Compound, Space group, Theory, V/N [Å³ per atom]
CrNi8, I4/mmm, GAM, 11